Calculations on Ir₁₆CuY₇O₄₈ (P31m, trigonal) with r2SCAN meta-GGA yield a volume per atom of 12.3 Å^3/atom.
With r2SCAN meta-GGA, we obtain for BaLaZr3Os2SnS (P4/nmm) a modulus of elasticity in shear of 44 GPa and an E of 112 GPa.
Calculations on Ba₂GeSiBN (Imm2, orthorhombic) with r2SCAN+rVV10 yield a weighted surface energy of the Wulff shape of 0.37 J/m2, a Wulff area fraction of the main facet family of 73 %, a flatness of the Wulff construction of 4.72, an elongation ratio of the Wulff shape of 1.28, a Wulff crystal sphericity of 0.59 and a nanoparticle formation energy (size 5 nm) of -0.756 eV/atom.
Calculations on Ag₈Te (P4/nmm, tetragonal) with r2SCAN+rVV10 (remark: with most of the surface rearranged) yield a Wulff area fraction of the main facet family of 71 % and an elongation ratio of the Wulff shape of 1.
With HSE06 hybrid DFT, we obtain for CuLiNaPO₄ (C222₁, orthorhombic) a calculated lowest direct bandgap of 4.01 eV, a volumetric mass density of 3.31 g cm⁻³ and a formation energy with respect to competing phases of 65 meV per atom.
With r2SCAN meta-GGA, we obtain for the Re₅WSc₃ (10-13) surface (P6₃/mcm, hexagonal) a surface energy σ of 2.93 J/m2.
Calculations on W₄O₁₃ (P1, triclinic) with r2SCAN meta-GGA yield an E_form of -2.16 eV/atom.
With r2SCAN meta-GGA, we obtain for ordered GeSe₀.₂S₀.₈ (C2/m, monoclinic) a volumetric mass density of 4.68 g cm⁻³, a formation energy with respect to competing phases of 156 meV per atom and a cohesive energy of 3.51 eV/atom.
Calculations on GaCo₃Ge₂ (P6/mmm, hexagonal) with r2SCAN meta-GGA yield a spin polarization of the current (negative for minority spin) of 0.00 %, a minimum plasma frequency over all directions of 2.10 eV, a free-carrier plasma frequency along the direction where it is highest of 4.66 eV, a ρ0λ of 21.3 10⁻¹⁶ Ω m², a ρλ along the best axis of 11.0 10⁻¹⁶ Ω m² and a product of bulk resistivity and mean free path along the least favourable axis of 39.8 10⁻¹⁶ Ω m².
Calculations on thallous tungstate (Fddd, orthorhombic) with r2SCAN+rVV10 yield a volumetric mass density of 7.76 g cm⁻³, a formation energy with respect to competing phases of 27 meV per atom and a cohesive energy of 5.21 eV/atom. As measured, Tl2WO4 (hexagonal) has a density of 7.854 g/cm³.
Calculations on CrAl₃O₆ (R3, rhombohedral) with r2SCAN meta-GGA yield a volumetric mass density of 4.32 g cm⁻³, a formation energy with respect to competing phases of 21 meV per atom and a cohesive energy of 6.20 eV/atom.
With r2SCAN+rVV10, we obtain for Be₂MgCaTe₄ (I-4, tetragonal) a calculated E_gap of 2.16 eV.